DFT results

1. TlTaF6 (space group R-3), Cd substituting for Tl, 1 in 4: DFT (PBEsol) cell spin magnetic moment 1 μ_B, maximum spin magnetic moment on a single atom 0.310 μ_B
2. Br6 In2 K1 Sc1 (space group R3), neutral In vacancy defect (site 1 of 2), 30 atoms per supercell: WC (remark: doubtful) cell spin magnetic moment 0.358 μ_B, maximum spin magnetic moment on a single atom 0.080 μ_B
3. MgCd2HgS4 (space group I-42m), As substituting for S, 1 in 16: DFT (PBEsol) (remark: doubtful) cell spin magnetic moment 0.333 μ_B, maximum spin magnetic moment on a single atom 0.097 μ_B
4. RbLiPdF6 (space group P312), neutral H interstitial, 27-atom cell: optB86b-vdW cell spin magnetic moment 1 μ_B, maximum spin magnetic moment on a single atom 0.646 μ_B
5. α-strontium metasilicate, Br-for-O substitution (site 4 of 5), substitution level 1/18: DFT (PBEsol) cell spin magnetic moment 1 μ_B, maximum spin magnetic moment on a single atom 0.128 μ_B
6. tetragonal SrHfO3 (space group I4/mcm), Sc substituting for Sr, 1 in 6: r2SCAN meta-GGA cell spin magnetic moment 1 μ_B, maximum spin magnetic moment on a single atom 0.688 μ_B
7. LiH2AsOF6 (space group Imma), neutral Li vacancy, 44-atom cell: DFT (PBEsol) cell spin magnetic moment 1 μ_B
8. anatase TiO2 (space group I41/amd), neutral Ti vacancy, 30-atom cell: WC cell spin magnetic moment 4 μ_B, maximum spin magnetic moment on a single atom 0.806 μ_B
9. SO3 (space group P21/c), Sb substituting for S, 25% Sb: r2SCAN+D3(BJ)-ATM cell spin magnetic moment 1 μ_B, maximum spin magnetic moment on a single atom 0.792 μ_B
10. Cd1 Mg1 S1 Te1 (space group I212121), As-for-S substitution, substitution level 1/8: r2SCAN+D3(BJ) cell spin magnetic moment 1 μ_B, maximum spin magnetic moment on a single atom 0.413 μ_B
11. cubic aluminum arsenide, Ni-for-Al substitution, substitution level 1/16: DFT-LDA (remark: doubtful: the moment doesn't fit the electron count, so bands are partly filled on this k-mesh) cell spin magnetic moment 1.888 μ_B, maximum spin magnetic moment on a single atom 0.844 μ_B
12. antifluorite dimagnesium carbide, Pd-for-Mg substitution, dopant: Pd, 6.25%: DFT-LDA (remark: doubtful) cell spin magnetic moment 0.235 μ_B, maximum spin magnetic moment on a single atom 0.046 μ_B
13. trirutile-type MgBi2O6, Pb-for-Bi substitution, dopant: Pb, 25%: DFT-LDA (remark: doubtful) cell spin magnetic moment 0.194 μ_B, maximum spin magnetic moment on a single atom 0.017 μ_B
14. Pb6 S5 Se1 (space group Pmmm), Sb-for-S substitution (site 3 of 3), substitution level 1/10: N12 (remark: doubtful) cell spin magnetic moment 0.077 μ_B, maximum spin magnetic moment on a single atom 0.011 μ_B
15. wolframite-type scandium niobate, Er-for-Sc substitution, substitution level 1/4: LDA+U cell spin magnetic moment 3 μ_B, maximum spin magnetic moment on a single atom 2.945 μ_B
16. Al5 Ga1 N4 P2 (space group P3m1), neutral N vacancy defect (site 2 of 4), 36 atoms per supercell: r2SCAN meta-GGA (remark: doubtful) cell spin magnetic moment 0.471 μ_B, maximum spin magnetic moment on a single atom 0.022 μ_B
17. F12 Ni1 V2 (space group P-1), neutral vanadium vacancy defect, 45 atoms per supercell: rVV10 (remark: doubtful: the run may have ended in a false, metastable or unconverged electronic or spin state) cell spin magnetic moment 11 μ_B
18. Ba3 O8 Ta2 (space group R-3m), W-for-Ta substitution, substitution level 1/4: r2SCAN meta-GGA cell spin magnetic moment 1 μ_B
19. Be3 Cd1 S7 Zn3 (space group R3m), neutral Zn vacancy defect (site 2 of 3), 42 atoms per supercell: DFT (PBEsol) (remark: doubtful: the moment doesn't fit the electron count, so bands are partly filled on this k-mesh) cell spin magnetic moment 0.752 μ_B, maximum spin magnetic moment on a single atom 0.192 μ_B
20. Ge1 La2 Mo1 O8 (space group I-4), Al-for-Ge substitution, substitution level 1/5: DFT (PBEsol) cell spin magnetic moment 1 μ_B, maximum spin magnetic moment on a single atom 0.162 μ_B
21. Al1 B3 N4 (space group P-43m), neutral N vacancy defect, 64 atoms per supercell: r2SCAN meta-GGA cell spin magnetic moment 0.999 μ_B, maximum spin magnetic moment on a single atom 0.141 μ_B
22. Cs4HBr3 (space group Cmmm), Te substituting for Br (site 1 of 2), 16.7% Te: MS2 cell spin magnetic moment 1 μ_B, maximum spin magnetic moment on a single atom 0.423 μ_B
23. Ba3NiO4 (space group R-3c), N substituting for O (next to 6 Ba), 1 in 16: AM05 cell spin magnetic moment 9 μ_B, maximum spin magnetic moment on a single atom 1.266 μ_B
24. C1 Na1 Np1 O5 (space group Pmn21), neutral interstitial O, 32 atoms per supercell: HLE16 (remark: doubtful) cell spin magnetic moment 5.999 μ_B, maximum spin magnetic moment on a single atom 2.303 μ_B
25. zinc-blende indium arsenide (space group F-43m), Nb-for-In substitution, dopant: Nb, 25%: DFT (PBEsol) (remark: doubtful: the cell isn't fully relaxed) cell spin magnetic moment 1.623 μ_B, maximum spin magnetic moment on a single atom 0.904 μ_B
26. Al2SnWO8 (space group Cm), Sb substituting for Sn, 1 in 4: mBEEF cell spin magnetic moment 1.004 μ_B, maximum spin magnetic moment on a single atom 0.724 μ_B
27. Ca2 H6 Li1 Tc1 (space group Fm-3m), Mo-for-Tc substitution, substitution level 1/4: DFT (PBEsol) cell spin magnetic moment 1 μ_B, maximum spin magnetic moment on a single atom 0.370 μ_B
28. Ba5 O15 Ta4 (space group P-3m1), Cs-for-Ba substitution (site 1 of 3), substitution level 1/5: DFT (PBEsol) (remark: doubtful) cell spin magnetic moment 0.397 μ_B, maximum spin magnetic moment on a single atom 0.042 μ_B
29. Cu2 Li1 Se4 Ta1 (space group P-42m), W-for-Ta substitution, substitution level 1/4: vdW-DF-C09 cell spin magnetic moment 1 μ_B, maximum spin magnetic moment on a single atom 0.550 μ_B
30. K2PbHgCl6 (space group R3), Ba substituting for K (site 2 of 2), 1 in 6: PBEsol+SOC cell spin magnetic moment 0.997 μ_B, maximum spin magnetic moment on a single atom 0.357 μ_B, maximum on-site orbital magnetic moment (absolute value) 0.002 μ_B
31. Ca2Ni2OF11 (space group P1), middle pair: r2SCAN meta-GGA (remark: doubtful) cell spin magnetic moment 2 μ_B, maximum spin magnetic moment on a single atom 0.869 μ_B, binding energy Eb of the defect pair (negative for attraction) -2.464 eV
32. NiBiAsO5 (space group P-1), neutral Bi vacancy, 32-atom cell: TM cell spin magnetic moment 5.001 μ_B, maximum spin magnetic moment on a single atom 1.519 μ_B